Simulation summary

[LDA] Ni2Au3Sr (P6/mmm, #191): net spin moment = 0.00 Bohr magnetons per atom
[r2SCAN+rVV10] VTa2ZrS8 (P2/m, #10): net spin moment = 0.17 Bohr magnetons per atom
[HSE12] NiPt2Co3Fe2 (I-4m2, #119): net spin moment = 1.77 Bohr magnetons per atom
[r2SCAN-L] Cr2ZrTiN4 (C2/m), spins parallel: net spin moment = 0.50 Bohr magnetons per atom
[r2SCAN] Pd8Pt2Mn (C2/m, #12), (010)-layered antiferromagnetic order: net spin moment = 0.00 Bohr magnetons per atom
[r2SCAN] CoPt2Ni (P4/mmm): net spin moment = 0.93 Bohr magnetons per atom
[PBEsol+SOC] Fe4EuCaSi4 (Cmmm, #65), -3% (010) biaxial strain, out-of-plane dimension fixed: net spin moment = 0.92 Bohr magnetons per atom
[r2SCAN] Zn2Pu (P6/mmm, #191): net spin moment = 1.84 Bohr magnetons per atom
[AM05] CrBaSe3 (Pm-3m, #221) (remark: not the ground state): net spin moment = 0.51 Bohr magnetons per atom
[PBEsol] Au8Fe3 (C2/m, #12), FM: net spin moment = 0.86 Bohr magnetons per atom
[TASK] Ru2EuSiP (I4mm, #107): net spin moment = 1.37 Bohr magnetons per atom
[r2SCAN] PdCo2Fe4Mn (I4/mmm, #139): net spin moment = 2.42 Bohr magnetons per atom
[vdW-DF-cx] C16H28CuN2O2 (C2/c, #15), (100) in-plane biaxial strain of -0.75%: net spin moment = 0.02 Bohr magnetons per atom
[MVS] CuPt4Mn3 (P4/mmm, #123) (remark: not the ground state): net spin moment = 1.75 Bohr magnetons per atom
[r2SCAN] NbCoMnSi2 (I-4m2, #119), with the lattice vectors of MnCoZrSi2: net spin moment = 0.95 Bohr magnetons per atom
[r2SCAN] Mn2Mo3Pt2Ni3 (P4/mmm), -2% biaxial strain in the (110) plane (remark: doubtful): net spin moment = 0.89 Bohr magnetons per atom